DFT results

- VHfS4 (space group I-4), spins alternating (101) planes: MS-B86bl maximum site-projected spin moment 0.981 μB
- Ru2FeNiAl4 (space group P4mm): HSEsol maximum site-projected spin moment 2.616 μB
- Cu2MoCl6 (space group R-3), +1.5% biaxial strain parallel to (0001): HSE06+D3(BJ) maximum site-projected spin moment 1.785 μB
- MnGe4S5 (space group I4), AFM, alternating (110) planes: r²SCAN maximum site-projected spin moment 4.246 μB